{"compound": "La₅Nd₃O₁₂ (lanthanum neodymium oxide)", "space_group": "I2₁3, cubic", "system": "O vacancy (VO)", "method": "the study of a defect (r²SCAN, against HSE06's band edges)", "mid-gap formation energy of an O vacancy at the oxygen-poor limit [eV]": -1.45}
{"compound": "Bi₇Ta₃O₁₈ (bismuth tantalum oxide)", "space_group": "P1, triclinic", "system": "O vacancy (VO)", "method": "the study of a defect (r²SCAN, against HSE06's band edges)", "mid-gap formation energy of an O vacancy at the oxygen-poor limit [eV]": 0.23}
{"compound": "spinel magnesium indium oxide", "system": "O vacancy (VO)", "method": "the study of a defect (r²SCAN, against HSE06's band edges)", "mid-gap formation energy of an O vacancy at the oxygen-poor limit [eV]": 0.38}
{"compound": "Cs₅Rb₁₀Cu₁₅SbO₄(AsO₄)₉", "space_group": "Cm, monoclinic", "system": "O vacancy (VO)", "method": "the study of a defect (r²SCAN, against HSE06's band edges)", "mid-gap formation energy of an O vacancy at the oxygen-poor limit [eV]": -0.47}